Formula, Space group, Case, Method, Result
TiCoNi2, P4/mmm, "Fe substituting for Ni, 1 in 16", DFT-PBEsol, substitution energy 0.50 eV
Hf2TiN, Immm, -, DFT-PBEsol, ΔHf -1.02 eV per atom
full-Heusler MnCo2Si, -, "Be_Co, substituted fraction x = 1/16", DFT-HSE06, density of states N(E) averaged over approximately EF ± 0.4 eV 0.182 states/eV per atom; spin polarization around the Fermi energy 63.57 %; total magnetization of the cell 43 μB; highest spin magnetic moment among all atomic sites 3.533 μB
PtPd2Te6, R-3, "(10-11) surface plane, thickness t = 11.3 Å", PET-MAD-S 1.6 (machine-learned potential), surface energy 0.61 J m⁻²